compound	space group	system	theory	remark	result	experimental value
hcp Ag	-	shear strain of +2.25% between the [0001] and [11-20] directions	EAM (force field)	-	lowest optical phonon at the zone centre (negative if imaginary) 77.42 cm⁻¹	-
BaMo2O4	Cmcm	-	PET-OMat-S (machine-learned potential)	doubtful: it relaxed to a cell whose proportions differ from the given one's by over 8%	shear modulus (Hill average) 59.16 GPa; Young's modulus (Hill average) 153.9 GPa; highest zone-centre vibration of the computed cell 577.0 cm⁻¹; Poisson's ratio (Hill average) 0.300; longitudinal speed of sound in a polycrystal 5.651 km/s; transverse speed of sound in a polycrystal 3.018 km/s	-
Ta4ON	I-4m2	-	DFT (PBEsol)	-	lowest optical phonon at the zone centre (negative if imaginary) 139.7 cm⁻¹; resistivity from phonons at 300 K (in the basal plane) 21.04 μΩ cm; resistivity from phonons at 300 K (along c) 25.56 μΩ cm; electron-phonon coupling constant λ 0.499; electrons' mean free path at 300 K 5.921 nm	-
ordered AgGaSe0.5S0.5Te	C2	(001) biaxial strain, ε = +0.5%	DFT (PBEsol)	without LO-TO splitting	top optical phonon 310 cm⁻¹	-
TaHfInC	P-6m2	-	hybrid DFT (HSE06)	-	elastic constant C33 282.3 GPa; elastic constant C44 112.5 GPa; Poisson's ratio (Hill average) 0.225; longitudinal speed of sound in a polycrystal 5.082 km/s; transverse speed of sound in a polycrystal 3.028 km/s; elastic Debye temperature 393.2 K	-
wurtzite GaN	P63mc	+3% biaxial strain in the (10-10) plane	GAM	doubtful	mean electronic relative permittivity 6.382; long-wavelength refractive index (mean over directions) 2.526	unstrained GaN (wurtzite, P63mc): electronic permittivity 5.35 (high-frequency), refractive index 2.33 (visible range)
SnAl2Se	I-42d	(110) biaxial strain, ε = +1%	vdW-DF2	-	energy relative to the unstrained cell 0.640 meV/atom; mean in-plane stress, positive in tension 0.747 GPa	-
AlB2	P6/mmm	-1.2% uniaxial strain along [11-20]	DFT (PBEsol)	-	volume 8 Å³ per atom	-
B3As2Sb	Imm2	-	PET-MAD-S 1.6 (machine-learned potential)	-	volume 15 Å³ per atom	-
Zn3PI3	Pm	-	DFT (PBEsol)	-	mean electron mass 0.17 electron masses	-
SnRbH	P21/m	-	DFT (PBEsol)	-	energy of formation -0.2 eV per atom	-
InScS2	R3m	-	SG4	-	lowest optical phonon at the zone centre (negative if imaginary) 49.70 cm⁻¹	-
SnGe5	Imm2	(010) biaxial strain, ε = +3%	DFT (LDA)	-	lowest optical phonon at the zone centre (negative if imaginary) 67.13 cm⁻¹	-
PbSi7C2Ge6	Imm2	-	r²SCAN+rVV10	-	density of states within about 0.4 eV of the Fermi level 0.192 states/eV per atom	-
rock-salt LaO	Fm-3m	(001) biaxial strain, ε = -3%	DFT (PBEsol)	-	density of states within about 0.2 eV of the Fermi level 0.470 states/eV per atom; mean Fermi velocity 7.351 10⁵ m/s; Drude plasma energy (mean over directions) 6.968 eV; Drude plasma energy (in the basal plane) 7.038 eV; Drude plasma energy (along c) 6.824 eV; resistivity times mean free path, ρλ (mean over directions) 8.340 10⁻¹⁶ Ω m²	-
Zn2CuNb	P4/mmm	-	hybrid DFT (HSE06)	-	lowest optical phonon at the zone centre (negative if imaginary) 130.6 cm⁻¹	-